DFT results

Crystal  Case  Method  Remark  Harmonic wavenumber [cm-1]
Q³ α-cristobalite SiO2(101) surface (4.9 SiOH nm⁻²)  band of the bend of OH bonded to Si (mixed with the motion of the slab's own bonds; the lower in wavenumber of 2 such; one mode per cell) at the reacting site after the step Mo(CO)6 → Mo(CO)5* + CO, 1.6 nm² surface cell  rev-vdW-DF2  such values missed their lab check in r2SCAN+rVV10; the product may have lower forms; less sure, as it couples to atoms that were held  813